AgZn3GaS5 (space group No. 20) was studied in r2SCAN+rVV10, where its shear modulus equals 29 GPa and its Young's modulus equals 77 GPa.

Within DFT (r2SCAN), Sc2Mn3Fe (space group No. 63) is found to have a shear modulus of 60 GPa and a Young's modulus of 142 GPa.

Li2Mo3S4 (space group No. 1) was studied in r2SCAN+rVV10, where its shear modulus equals 38 GPa and its Young's modulus equals 98 GPa.

NiGeO3 (space group No. 148) was studied in r2SCAN+U, where its shear modulus equals 106 GPa and its Young's modulus equals 273 GPa.